Calculated properties

HSE06 predicts that a substitutional osmium atom (Os_C) in C (carbon) (Fd-3m, #227) (charge -1, spin 1/2, about C3v symmetry, nucleus: C with 4 C at 1.51 to 1.55 Å, 3.82 Å from the atom with the most spin, mean of 3 alike) has a principal ¹³C hyperfine value (smallest in size) of 39.8 MHz, a principal ¹³C hyperfine value (middle in size) of 40.2 MHz, a principal ¹³C hyperfine value (largest in size) of 46.3 MHz and a core-polarization part of the isotropic ¹³C hyperfine coupling of -1.33 MHz.
HSE06 gives substitutional gallium on the silicon site (Ga_Si) in 3C-silicon carbide (F-43m, #216) (3C polytype, charge 0, spin 1/2, about C3v symmetry, nucleus: C with 4 Si at 1.89 to 1.90 Å, 2.97 Å from the atom with the most spin, mean of 3 alike) a principal ¹³C hyperfine value (smallest in size) of 1.32 MHz, a principal ¹³C hyperfine value (middle in size) of 1.50 MHz, a principal ¹³C hyperfine value (largest in size) of 19.7 MHz and a core-polarization part of the isotropic ¹³C hyperfine coupling of -6.87 MHz.